1. C14H10BrN3O3S [P-1]: r2SCAN+rVV10 average C Bader charge 0.19 e, average H Bader charge 0.18 e, average O Bader charge -0.73 e, average N Bader charge -0.75 e, average S Bader charge 0.04 e, average Br Bader charge -0.07 e
2. U2AsN2 [P-3m1]: r2SCAN meta-GGA product of resistivity and electron mean free path along the least favourable axis 55.9 ×10⁻¹⁶ Ω m², degree of spin polarization of the current 100 %